| formula | symmetry | case | method | remark | result | experiment |
|---|---|---|---|---|---|---|
| TiSi3O8 | C2 | - | DFT-PBE | - | energy of formation -2.76 eV/atom | - |
| W2Ta2S5Se3 | P3m1 | - | r2SCAN+rVV10 | doubtful: it includes the strain energy of another functional's geometry | energy of formation -0.97 eV/atom | - |
| In2PSb | P-4m2 | +3.6% [100]/[001] shear strain | PET-OMat-S (machine-learned potential) | - | lowest optical phonon at the zone centre (negative if imaginary) 49.37 cm⁻¹ | - |
| NiFeSb | F-43m | - | DFT (LDA) | not the ground state | energy of formation 0.12 eV/atom | - |
| ZrTiSi2 | Pmmn | - | PET-OMAD-S (machine-learned potential) | - | lowest optical phonon at the zone centre (negative if imaginary) -76.57 cm⁻¹ | - |
| TiZnGa2 | P4/mmm | +1% [001] uniaxial strain | DFT-PBE | - | lattice constant a 3.963 Å; lattice constant c 3.926 Å; density 6.807 g/cm³; mean distance to the nearest neighbour 2.789 Å; shortest distance from Ti to its first shell of neighbours 2.789 Å; longest distance from Ti to its first shell of neighbours 2.802 Å | - |
| PtS2 | - | two-dimensional structure | DFT-PBEsol | - | lowest optical phonon at the zone centre (negative if imaginary) 300.2 cm⁻¹ | - |
| 2H-SnS2 | P-3m1 | - | r2SCAN+D3(BJ) | doubtful: it includes the strain energy of another functional's geometry | energy of formation -0.60 eV/atom | formation enthalpy = -167 kJ/mol (298 K) |